Computed values

Compound & Case & Theory & Remark & Distance from the attacked Si to the leaving Si [Å] & Distance from the attacked Si to the molecule's F [Å] & Distance from the molecule's F to the transferred H [Å] & Distance from the leaving Si to the transferred H [Å] \\
\hline
hydrogenated amorphous silicon-carbon alloy (a-SiC:H) with 42 at.% H (model composition Si40C44H60) & reaction Si-Si + HF → Si-F + H-Si of one molecule with one Si-Si bond, at one 2.4 Å bond picked as typical, with the attacked Si bonded to 1 H, 1 C and 2 Si, and the leaving Si to 3 C and 1 Si at angles of 89°, 111° and 119° to the bond, with the molecule beside it, before it reacts & r2SCAN+rVV10 & the glass is a bond-switching model & 2.41 & 4.40 & 0.96 & 3.74 \\